Simulation summary

r2SCAN+rVV10 predicts that GaNaTe₂ in #140 has an energy of formation of -0.7 eV per atom. r²SCAN gives ZnCuZr in #194 an energy of formation of -0.2 eV per atom. r²SCAN gives Pd5AlSb in P4/mmm an energy of formation of -0.5 eV per atom. r²SCAN gives Be₂AgTl₃F₈ in #164 an energy of formation of -2.5 eV per atom. r²SCAN gives ErNiC2 in Amm2 an energy of formation of -0.5 eV per atom. r2SCAN+U gives LaZnFeSnO6 in Pc an energy of formation of -2.2 eV per atom. r²SCAN predicts that IrCoMnGe in #216 has an energy of formation of -0.3 eV per atom. r2SCAN+rVV10 predicts that BiLa₃PN in #11 has an energy of formation of -1.5 eV per atom. r²SCAN gives TlF₃ in #204 an energy of formation of -2.0 eV per atom. In the lab, TlF3 (orthorhombic, Pnma) shows a formation enthalpy of -573 kJ/mol. r²SCAN predicts that Pd₂La₂Ge in #71 has an energy of formation of -0.9 eV per atom. r2SCAN+rVV10 predicts that C₆H₄O₂NI in #4 has an energy of formation of 0.0 eV per atom. r²SCAN predicts that Pd₆FeV₂ in #69 has an energy of formation of -0.3 eV per atom. r2SCAN+rVV10 predicts that C12H44Cl12In2N6O4 in P-1 has an energy of formation of -0.6 eV per atom. r²SCAN predicts that CaBaGe in #62 has an energy of formation of -0.7 eV per atom. r²SCAN predicts that SnGa₃In₃ in #176 has an energy of formation of 0.1 eV per atom. r2SCAN+rVV10 gives La6IrP2S3 in C2/m an energy of formation of -2.0 eV per atom.